Computed values

formula  space group  system  functional  remark  result
Ta-Ru compound TaRu3  P6_3/mmc, no. 194  (0001) face, 6.5 Å slab  PBEsol  -  D(E) averaged from about 0.2 eV below to about 0.2 eV above E_F 1.210 states/eV per atom
indium gallium aluminum antimonide In4GaAl3Sb8  Fmm2, no. 42  neutral aluminum-on-indium antisite (Al_In), 32-atom host supercell, chemical potentials taken from the elemental phases  r²SCAN+D3(BJ)  doubtful: it includes the strain energy of another functional's geometry  formation energy 0.05 eV
InBPAs  Pmm2, no. 25  neutral indium-site vacancy (V_In), 32-atom supercell  TM  -  D(E) averaged from about 0.4 eV below to about 0.4 eV above E_F 0.168 states/eV per atom
YSi (yttrium monosilicide)  Cmcm, no. 63  -  HSE06  -  bulk elastic modulus 91 GPa